formula & system & functional & result \\
\hline
the gas-phase abstraction SiH(N(CH3)2)3 + Br → SiH(N(CH2)(CH3))(N(CH3)2)2 + HBr & - & ωB97X-D3(BJ) & Br–H internuclear separation for the new bond in the second-listed product 1.42 angstrom; MBO of the newly formed Br–H bond in product 2 0.99; q(Br) (Hirshfeld, second product) -0.10 e \\
reactant complex of the gas-phase oxidative addition Rh(EtCp) + HBr → RhH(EtCp)Br & triplet spin state & ωB97X-D3(BJ) & d(Br–H) for the bond broken by the reaction 1.43 angstrom; Mayer bond order (MBO) of the Br–H bond cleaved during the reaction 0.94; separation of the rhodium and bromine atoms between which the reaction forms a bond 2.51 angstrom; rhodium-bromine bond order from Mayer analysis for the bond that the reaction forms 0.43; separation of the rhodium and hydrogen atoms between which the reaction forms a bond 3.24 angstrom; rhodium-hydrogen bond order from Mayer analysis for the bond that the reaction forms 0.00 \\